crystal & symmetry & case & theory & remark & result \\
\hline
adsorbate-free Co(0001) & - & Al atom (in CH3Al; bonded to C, and to 3 Co of the surface) of reacted AlMeCl2 (split into CH3Al (on Co) and 2 × Cl (on Co)), adsorbed at a surface density of 1.19 × 10¹⁴ per cm² & r²SCAN on r²SCAN+rVV10 geometries & other products may be lower & ground-state partial charge on Al from Bader analysis 1.75 e; Bader charge on Al in the core-hole state, including the charge of the hole 0.71 e; adsorbate's uptake of Bader electrons in response to core ionisation (overstates the charge transfer) 1.89 \\
wurtzite AlN & P6_3mc & point defect P_N, charge +4, atom: Al with 4 N at 1.83 to 2.01 Å, 2 Al at 2.55 to 2.56 Å and 1 P at 2.57 Å, 2.6 Å from the defect & DFT-r2SCAN & metastable, as the same atoms form a lower defect & ground-state q_Bader(Al) 2.40 e; Bader charge difference Δq of Al (defective minus pristine crystal) 0.00 e \\
hydroxylated α-Al2O3(0001) termination with 15.3 μ-OH/nm² & - & Al atom (in CH3AlClO3; bonded to O and Cl, and to 3 O of the surface) of the adsorbed product of the step O-AlMeCl* + O3 → O-AlCl(OOOMe)* (earlier: AlMe2Cl monomer binds at O-H and loses Me as CH4), adsorbed at a surface density of 0.73 × 10¹⁴ per cm² & r²SCAN on r²SCAN+rVV10 geometries & the product may have lower forms & ground-state partial charge on Al from Bader analysis 2.48 e; Bader charge on Al in the core-hole state, including the charge of the hole 2.84 e; adsorbate's uptake of Bader electrons in response to core ionisation (overstates the charge transfer) 0.33 \\
bare Al(111) & - & surface Al atom (bonded to H and 6 Al; 0.3 Å above the adsorbate-free surface's top heavy atom) beside the adsorbed product of the step H2 → H* + H* (H2 dissociates at a bond to H), coverage 0.91 per nm² & r²SCAN on r²SCAN+rVV10 geometries & the product may have lower forms & ground-state partial charge on Al from Bader analysis 1.04 e; Bader charge on Al in the core-hole state, including the charge of the hole -0.22 e \\
surface-fluorinated (-111)-oriented monoclinic HfO2 (fluorine areal density 18.3 nm⁻²) & - & Al atom (bonded to O and 2 C, and to F of the surface) of intact adsorbed AlMe2(OiPr), adsorbed at a surface density of 0.76 × 10¹⁴ per cm² & r²SCAN on r²SCAN+rVV10 geometries & the surface is metastable, as it has a lower form; a bond of the surface opens & ground-state partial charge on Al from Bader analysis 2.35 e; Bader charge on Al in the core-hole state, including the charge of the hole 2.54 e; adsorbate's uptake of Bader electrons in response to core ionisation (overstates the charge transfer) 0.15 \\
zinc-blende AlAs & F-43m & Va_As-H_i complex, charge 0, atom: Al with 3 As at 2.47 to 2.65 Å and 1 Al at 2.95 Å, 2.1 Å from the defect & DFT-r2SCAN & the vacancy's electrons may be shared out unevenly & ground-state q_Bader(Al) 1.32 e; Bader charge difference Δq of Al (defective minus pristine crystal) -0.67 e \\
Al interstitial in a-La2Hf2O7 & - & charge: +3, configurational average over supercells & DFT-r2SCAN & a learned potential made the glass & Bader charge of Al at the highest-energy point of the migration path 2.54 e; net spin moment at the migration saddle point 0.0 Bohr magnetons; d_min(Al–X), X = any atom, migration saddle point 1.73 angstrom; strain energy of the amorphous host at the migration saddle point 7.93 eV \\
TiN(111) with a full NH adlayer extending the nitrogen sublattice & - & Al atom (bonded to O and 2 C, and to N of the surface) of intact adsorbed AlMe2(OiPr), adsorbed at a surface density of 1.08 × 10¹⁴ per cm² & r²SCAN on r²SCAN+rVV10 geometries & an idealized termination & ground-state partial charge on Al from Bader analysis 2.36 e \\